Computed values

| Formula | Space group | Method | Result |
|---|---|---|---|
| CoIrO4 | Cmmm | r2SCAN+U | logarithmic volume derivative of the magnetic moment 0.53; bulk modulus 174 GPa |
| Sr2NpO2N2 | I4/mmm | r2SCAN meta-GGA | cell volume per atom 16 A^3/atom |